First-principles data

Within r²SCAN+U, MnPbSr<sub>2</sub>O<sub>6</sub> (P2<sub>1</sub>/c, monoclinic) is found to have an average volume of strontium atoms by Bader partitioning of 15.7 Å³, an average volume of lead atoms by Bader partitioning of 13.0 Å³, an average volume of manganese atoms by Bader partitioning of 6.8 Å³ and an average volume of oxygen atoms by Bader partitioning of 12.9 Å³.

Within DFT (r2SCAN), Pt<sub>4</sub>Sc<sub>4</sub>Y<sub>5</sub> (I4/m, tetragonal) is found to have a B<sub>0</sub> of 84 GPa.

Within DFT (r2SCAN), GaPd<sub>14</sub>Sc (P4/mmm, tetragonal) is found to have a ratio of absorption cross-section to particle volume for a small sphere suspended in water at wavelengths of 400 to 700 nm of 16 μm²/μm³ and a ratio of absorption cross-section to particle volume for a small sphere suspended in water at wavelengths of 700 to 1350 nm of 3.9 μm²/μm³.

IrRuTe<sub>4</sub> (P2/m, monoclinic) was studied in DFT (r2SCAN), where its Fermi-level density of states equals 0.63 per eV per atom.

Within DFT (r2SCAN), MgBaGe (P4/nmm, tetragonal) is found to have an interband ε<sub>2</sub> at 3 eV of 18 and an interband ε<sub>2</sub> at 5 eV of 5.1.

The 237Np Mössbauer spectrum of LiTlNpCl6 (P-31c) was studied in DFT (r2SCAN), where its isomer shift at Np nuclei (NpAl<sub>2</sub> standard) equals -5 mm/s.

LaRhGeF (P4/nmm) was studied in DFT (r2SCAN), where its B<sub>0</sub> equals 111 GPa.

SrLaZnGa (F-43m) was studied in DFT (r2SCAN), where its calculated band-gap energy equals 0.0 eV.